Computed values

gaseous Rh(thd)(CO)2, name: dicarbonyl(2,2,6,6-tetramethyl-3,5-heptanedionato)rhodium / G0W0@ωB97X-D3(BJ)//ωB97X-D3(BJ) (remark: not checked against measurements) / negative of the energy of occupied level 37 relative to vacuum, counted from the highest, degenerate levels grouped 31.4 eV / negative of the energy of occupied level 38 relative to vacuum, counted from the highest, degenerate levels grouped 34.9 eV